At the r2SCAN meta-GGA level, Sc2Pt2Ga3Si (space group Cm) shows an unscreened free-carrier plasma energy ħω_p of 3.65 eV, a lowest principal unscreened plasma frequency of 2.71 eV, a lowest-energy plasmon of 16.61 eV, an αs (opaque sample) of 46 %, a light transmittance τv of a 10 nm layer of 21 % and a hyperbolic bandwidth of 0.00 eV. According to r2SCAN meta-GGA, CmAuAl4Ge2 (space group R-3m) has an Al 3p electron count per atom (filled states) of 2.0, an occupied Al 3p band center relative to the Fermi level of -4.51 eV, a Ge 4s electron count per atom (filled states) of 1.2, an occupied Ge 4s band center relative to the Fermi level of -9.36 eV, a Ge 4p electron count per atom (filled states) of 3.1 and an occupied Ge 4p band center relative to the Fermi level of -3.38 eV. According to r2SCAN meta-GGA, YF3 (space group Cmcm) has an energy separation ΔE to the next valence band of 0.04 eV. According to r2SCAN meta-GGA, Sr6PdPt2 (space group P-31m) has an imaginary part of the dielectric constant due to interband transitions at 3 eV of 4.7 and an imaginary part of the dielectric constant due to interband transitions at 5 eV of 2.8. At the HSE06 hybrid DFT level, LaTcO4Br (space group C2/m) shows a maximum absolute local magnetic moment on Tc (atomic-sphere integration) of 0.42 μB. At the r2SCAN meta-GGA level, Hf2V3Pt (space group R-3m) shows an imaginary part of the dielectric constant due to interband transitions at 0.5 eV of 64, an imaginary part of the dielectric constant due to interband transitions at 0.75 eV of 64, an imaginary part of the dielectric constant due to interband transitions at 1 eV of 50, an imaginary part of the dielectric constant due to interband transitions at 1.25 eV of 43, an imaginary part of the dielectric constant due to interband transitions at 1.5 eV of 41 and an imaginary part of the dielectric constant due to interband transitions at 2 eV of 30. According to r²SCAN+rVV10, Ag2Sn3Br8 (space group C2/m) has a theoretical lowest direct bandgap of 2.29 eV and a theoretical band-gap energy (incl. SOC) of 2.18 eV. At the r2SCAN meta-GGA level, KGdMnSe3 (space group Cmcm) shows an average gadolinium spin moment with its induced spin polarisation included of 6.99 μB and an average manganese spin moment with its induced spin polarisation included of 4.85 μB. According to r²SCAN+U+rVV10, FeF3 (iron trifluoride) (space group C2/m) has an enthalpy of formation of -2.52 eV per atom. As measured, FeF3 (R-3c) has a formation enthalpy of -1042.3 kJ/mol (298 K). According to r2SCAN meta-GGA, CaYNi2 (space group Amm2) has a density of states at the Fermi energy of 0.61 per eV per atom. According to r2SCAN meta-GGA, Pd4Cu3Ge2 (space group C2/m) has an average Bader volume of Pd of 15.7 Å³, an average Bader volume of Cu of 11.3 Å³ and an average Bader volume of Ge of 13.3 Å³. According to r²SCAN+rVV10, C6H6N2O2S (space group P21/c) has a distance between the nearest hydrogen and oxygen atoms of 1.03 Å, a distance between the nearest carbon and hydrogen atoms of 1.08 Å, a distance between the nearest carbon and oxygen atoms of 1.22 Å, a distance between the nearest carbon and nitrogen atoms of 1.33 Å and a distance between the nearest carbon and sulfur atoms of 1.75 Å. At the r2SCAN meta-GGA level, La2MnCu3Ge4 (space group P-4m2) shows a density of states at the Fermi energy of 0.23 per eV per atom. At the r²SCAN+rVV10 level, Cs2CaGeBr6 (space group Fm-3m) shows a mean atomic volume of 35.0 Å³/atom. According to r²SCAN + SOC, KV2AsO8 (space group C2/m) has a magnitude of the valence-band spin splitting of 0.00 meV, a spin-splitting parameter α of the valence band of 0.00 eV Å, a magnitude of the conduction-band spin splitting of 0.00 meV and a spin-splitting coefficient α for conduction electrons of 0.00 eV Å. According to r²SCAN + SOC, Cs2Li2TiSe4 (space group C222) has a magnitude of the valence-band spin splitting of 0.00 meV, a spin-splitting parameter α of the valence band of 0.06 eV Å and a magnitude of the conduction-band spin splitting of 0.00 meV. According to r²SCAN+U+rVV10, TlCrBr3 (space group Pm-3m) has a saturation magnetic polarisation Js of 0.33 T and a spin polarization at the Fermi level of 100 %. According to r2SCAN meta-GGA, ScNiAs (space group F-43m) has a distance to the convex hull of 7 meV atom⁻¹, an E_coh of 4.93 eV per atom and a D_calc of 6.10 g/cm3. According to r2SCAN meta-GGA, MgInGa2 (space group P4/mmm) has an imaginary part of the dielectric constant due to interband transitions at 0.5 eV of 96, an imaginary part of the dielectric constant due to interband transitions at 0.75 eV of 122, an imaginary part of the dielectric constant due to interband transitions at 1 eV of 76, an imaginary part of the dielectric constant due to interband transitions at 1.25 eV of 52, an imaginary part of the dielectric constant due to interband transitions at 1.5 eV of 32 and an imaginary part of the dielectric constant due to interband transitions at 2 eV of 17. At the r2SCAN meta-GGA level, Ba8RhAu2Sb (space group P2/m) shows a DOS(EF) (with SOC) of 0.62 per eV per atom. At the r2SCAN meta-GGA level, Ca3Au4Sn (space group R-3m) shows an average Bader volume of Ca of 13.1 Å³, an average Bader volume of Au of 29.3 Å³ and an average Bader volume of Sn of 24.2 Å³. At the r2SCAN meta-GGA level, Mg2CuIn (space group P63/mmc) shows a modulus of rigidity of 30.0 GPa, a Young's modulus of elasticity of 77.4 GPa, a Poisson ratio of 0.29, a D_calc of 4.92 g/cm3, a bulk modulus of 60.7 GPa and a universal elastic anisotropy index of 0.55. At the r2SCAN meta-GGA level, TiPd3 (space group P63/mmc) shows a perceptual lightness L* of 83, a redness (a*) of 2, a CIELAB b* of -1 and a CIE 1976 a,b chroma of 2. At the r²SCAN+U level, FeTc2F8 (space group P-1) shows an enthalpy of formation of -2.36 eV per atom. At the r2SCAN meta-GGA level, Ca2MgIr4P3 (space group P-4m2) shows a ρλ figure of merit along the worst transport axis of 23.8 ×10⁻¹⁶ Ω m². According to r2SCAN meta-GGA, Ba6PtO5 (space group C2/m) has an energy separation ΔE to the next valence band of 0.32 eV. According to r²SCAN+U, Sr2YMn2GaO7 (space group Ima2) has a theoretical band gap Eg of 1.31 eV. At the r2SCAN meta-GGA level, Ti6TaZn5 (space group Immm) shows a volume dependence of the magnetic moment, ∂ln m/∂ln V of 3.36 and a bulk modulus of 123 GPa. According to r2SCAN meta-GGA, Ag2Zn4Ga (space group C2/m) has a Ga 4p electron count per atom (filled states) of 3.4 and an occupied Ga 4p band center relative to the Fermi level of -3.93 eV. At the r²SCAN+U+rVV10 level, Tl4CoBr6 (space group Cc) shows an on-site magnetic moment m_Co of 2.57 μB. According to r2SCAN meta-GGA, Fr2PdO2 (space group Immm) has a distance to the convex hull of 113 meV atom⁻¹, a D_calc of 8.92 g/cm3 and a heat of formation with spin-orbit effects included of -0.917 eV per atom. According to r2SCAN meta-GGA, Ba2CaIn3Sn4 (space group P-4m2) (remark: elastically unstable) has a D_calc of 5.78 g/cm3.